Simulation summary

DD-PBE0 on r2SCAN geometries gives an extra Cu atom in amorphous sp²-bonded BN (charge +1, Fermi level at mid-gap, mean over cells' lowest sites) (remark: not checked against measurements; the glass is a bond-switching model; the guest binds to a flaw of the glass in some cells; the glass settled further in some cells) a formation energy with μ_Cu set to the energy of an isolated Cu atom of -2.72 eV.

DFT (r2SCAN) gives a free-standing 0.61 nm thick (110) film of NiAl in Pm-3m (3 atomic layers, with 8.6 H atoms/nm² adsorbed in an ordered layer on the top face) (remark: this method missed its lab check on elements' work functions) an average work function of the top and bottom surfaces of 4.61 eV.

ωB97M-V//ωB97X-D3(BJ) gives the reaction SbHBr(g) + e⁻ → SbH(g) + Br⁻(g) (remark: not checked against measurements) a thermodynamic threshold energy at 0 K of -0.66 eV.

ωB97M-V/SMD//B3LYP-D4 predicts that the aqueous cleavage of the Si-O bond of Si(CH3)3-OSi(OH)3 (a cluster model of a silylated oxide or low-k film) by water (helped by NH3) (extra explicit H2O: 3, etchant: 1 mol/L, pathway: direct, no adduct) (remark: this method missed its lab check) has a ΔE_elec of the reactant complex vs. separated reactants of -54.6 kJ mol⁻¹, an electronic energy of the transition state relative to the separated reactants (Si-O forms, Si-O breaks and H transfer) of 26.8 kJ/mol and an electronic energy of the product complex relative to the isolated reactants of -40.7 kJ mol⁻¹.

optB88-vdW//rev-vdW-DF2 gives the cyclo[CH2CHCHCH2CHCHCHCH] surface species on copper (111) (remark: the same calculation in rev-vdW-DF2 missed its lab check) a chemisorption or physisorption energy (negative if bound) of -0.77 eV and a formation energy ΔE_f with respect to gaseous CH4 and H2 of 8.59 eV.

hybrid DFT (HSE06) gives Rh_i in Si (most stable configuration of each charge state) (remark: it may have changed its form) a (0/-1) transition level above the valence band maximum under -2% biaxial (001) in-plane strain, for the lowest-energy orientation of 0.562 eV.

CCSD(T)//ωB97X-D3(BJ) predicts that the gas-phase dissociative ionization e⁻ + MoH2F → MoH2 + F⁺ + 2 e⁻ (remark: not checked against measurements) has a thermodynamic threshold energy at 0 K of 22.51 eV.

r2SCAN+rVV10 predicts that the reaction O-[C3H9Si]* + Ru(acac)2(CO)2 → O-Ru(acac)(CO)2* + [C3H9Si]acac (Ru(acac)2(CO)2 = bis(acetylacetonato)dicarbonylruthenium) at a full inhibitor layer of (dimethylamino)trimethylsilane (bound by SiMe3(NMe2) + H* → SiC3H9* + C2H7N; 2.8 per nm²), less one molecule per cell, on amorphous SiO2 surface bearing 4.1 OH groups per nm² (1.45 nm² supercell) (remark: not checked against measurements; a higher saddle may lie on the way; one patch of a glass that a learned potential made; the slab has a lower form) has a saddle-point energy relative to the isolated reactants of 2.35 eV.